First-principles data

formula; symmetry; system; functional; result
hexagonal Mn2Co3Si; #194; double counting: fixed, bands: r2scan, kelvin: 600; r²SCAN+DMFT at 600 K with a fixed double counting; "relative resistivity variation (assumed scattering rate 1/τ → 0.1/τ) 5 %; DMFT power factor in the paramagnetic state at 600 K 0.1 μW/(cm K²); κel (DMFT, PM phase, T = 600 K) 13.2 W m⁻¹ K⁻¹"
Fe3Co; P4/mmm; -; r²SCAN+DMFT at 600 K with a fixed double counting; "relative resistivity variation (assumed scattering rate 1/τ → 0.1/τ) 11 %; DMFT power factor in the paramagnetic state at 600 K 0.0 μW/(cm K²); κel (DMFT, PM phase, T = 600 K) 20.6 W m⁻¹ K⁻¹"
monoclinic hexavanadium tridecaoxide; #12; double counting: fixed, bands: r2scan, kelvin: 600; r²SCAN+DMFT at 600 K with a fixed double counting; "relative resistivity variation (assumed scattering rate 1/τ → 0.1/τ) 18 %; κel (DMFT, PM phase, T = 600 K) 2.3 W m⁻¹ K⁻¹"
trigonal Fe3Co4Ge2; #164; -; r²SCAN+DMFT at 600 K with a fixed double counting; "relative resistivity variation (assumed scattering rate 1/τ → 0.1/τ) 6 %; DMFT power factor in the paramagnetic state at 600 K 0.9 μW/(cm K²); κel (DMFT, PM phase, T = 600 K) 10.2 W m⁻¹ K⁻¹"